Simulation summary

At the hybrid DFT (HSE06) level, the H interstitial in h-boron nitride (at the measured lattice, charge 0, spin 1/2, about C3v symmetry, nucleus: B with 3 N at 1.44 to 1.45 Å, 2.43 Å from the atom with the most spin, mean of 3 alike) (remark: this charge is never the stable one) shows a quadrupole coupling eQVzz/h of ¹¹B of 3.72 MHz, a field-gradient asymmetry η of 0.07, a net spin on the atom (in its Voronoi cell) of 0.003 electrons and a net p spin on the atom (in its PAW sphere) of 0.001 electrons.